When Ta2WMn [P4/mmm] is calculated with GGA-PBEsol, the near-Fermi-level density of states (DOS, window half-width ≈ 0.4 eV) is 0.580 states/eV per atom.